Computed values

Hf₄CN₃ (No. 221) by r2SCAN meta-GGA → density of states within about 0.4 eV of the Fermi level 0.250 states/eV per atom
Mg₂STe (No. 156), (11-20) facet, 8.6 Å slab by PET-MAD-S 1.6 (machine-learned potential) → surface energy 0.36 J/m2
Zn₈La₄C₄As₃P (No. 107) by MACE-MPA-0 (machine-learned potential) → shear modulus (Hill average) 31.07 GPa, Young's modulus (Hill average) 82.91 GPa, highest zone-centre vibration of the computed cell 415.6 cm⁻¹, energy of mixing from Zn2LaCP and Zn2LaCAs in the P4mm structure -0.786 meV/atom
GdAgS₂ (No. 160) by MACE-MPA-0 (machine-learned potential) → lowest optical phonon at the zone centre (negative if imaginary) 32.70 cm⁻¹